Simulation summary

beta-silicon nitride, v_N–H_i center, charge -3, spin 1/2, on the N site with 3 Si at a mean 1.74 Å, about Cs symmetry, nucleus: N with 3 Si at 1.68 to 1.96 Å, 1.96 Å from the atom with the most spin, mean of 2 alike
functional: r2SCAN on HSE06 geometries
remark: in a test radical the isotropic part was over 25% off the all-electron value
isotropic ¹⁴N hyperfine coupling a: 11.8 MHz
axial ¹⁴N hyperfine coupling b (A∥ = a + 2b): 0.99 MHz

wurtzite GaN (P63mc), Mg on Ga's site next to a vacancy of Ga, charge -1, spin 3/2, about C1 symmetry, nucleus: N with 2 Ga at 1.89 Å and 1 Mg at 2.01 Å, with the most spin
functional: PBEsol on HSE06 geometries
isotropic ¹⁴N hyperfine coupling a: 8.45 MHz
axial ¹⁴N hyperfine coupling b (A∥ = a + 2b): 10.5 MHz
quadrupole coupling eQVzz/h of ¹⁴N: 3.78 MHz
net spin on the atom (in its Voronoi cell): 0.742 electrons